First-principles data

amorphous indium gallium zinc oxide with an atomic ratio of In:Ga:Zn = 1:2:1, 36 Ga atoms, sample 7, generated by quenching, no defect introduced; r²SCAN (remark: such values missed their lab check; a learned potential made the glass); mean size of the quadrupole coupling C_Q of ⁷¹Ga (over all): 15.6 MHz; mean size of the quadrupole coupling C_Q of ⁷¹Ga (over the 20 bonded to 4 O): 15.1 MHz; mean size of the quadrupole coupling C_Q of ⁷¹Ga (over the 16 bonded to 5 O): 16.2 MHz